Crystal, Symmetry, Case, measured, Functional, Result
rubidium zirconate, "Cmcm, No. 63", -, -, r²SCAN+rVV10, calculated band gap Eg 4.26 eV
Ge1 Na1 P1, "P63mc, No. 186", -, -, PBE, magnetization M 0.00 μB/atom
K2 P2 Rh1, "Cmcm, No. 63", spin polarization neglected, -, r²SCAN+rVV10, atomic volume 26.1 A^3/atom
LaIrC2, Amm2, -, -, r2SCAN, magnetization M 0.00 μB/atom
LiSrGe2, Pnma, -, -, r²SCAN+rVV10, atomic volume 22.7 A^3/atom
B1 F1 Ti1, "Cmcm, No. 63", -, -, "r²SCAN+rVV10, from the optical spectrum", conduction-electron plasma energy 3.28 eV
C2 O7 Ti2, "C2/m, No. 12", "gap: HSE06, wavelength: 589, thickness: 500", -, "an independent-particle absorption spectrum (r²SCAN+rVV10, shifted to HSE06's gap)", calculated absorption onset relative to the band gap 0.26 eV; spread of the absorption onset energy E_onset between polarisations 0.56 eV; abs. coeff. (589 nm) 0.00 per μm; theoretical maximum solar cell efficiency for a film 500 nm thick 0.1 %; optical constant n at 589 nm 2.07; birefringence (λ = 589 nm) 0.261
In2 Te1, "P4/nmm, No. 129", -, In2 Te1 (phase not stated): density = 6.47 g/cm³, PBEsol, D_calc 6.93 g/cc; total DOS at the Fermi energy 0.28 per eV per atom
Bi1 O9 Sc3 Y2, "P63cm, No. 185", -, -, r2SCAN, D_calc 5.38 g/cc; energy relative to the most stable decomposition products 57 meV/atom; cohesion energy 6.60 eV atom⁻¹
cubic perovskite barium titanium oxide, -, -, density = 6.02 g/cm³ (cubic), r²SCAN+rVV10, D_calc 6.13 g/cc; energy relative to the most stable decomposition products 5 meV/atom; cohesion energy 6.62 eV atom⁻¹
BaSbH, P4/nmm, -, -, r²SCAN+rVV10, formation energy per atom -0.69 eV atom⁻¹
As1 Hg1 O4 Zn1, "P-1, No. 2", start: r²SCAN, -, GW (G0W0 from r²SCAN), calculated band gap Eg 4.42 eV